Simulation summary

Within DFT-LDA, ordered AlAs0.5P0.5 (P4/mmm, No. 123) (remark: doubtful: the cell and its end members may not have kept one structure) is found to have an E_mix (ref. AlAs and AlP, both Fm-3m) of 18.84 meV/atom.